## Au2Ag3 (space group R-3m)
EAM (force field) results
softest optical mode frequency at q = 0 (negative if unstable): 32.21 1/cm

## triclinic In₂GaAlSb₃As (space group #1)
r2SCAN results
softest optical mode frequency at q = 0 (negative if unstable): 52.12 1/cm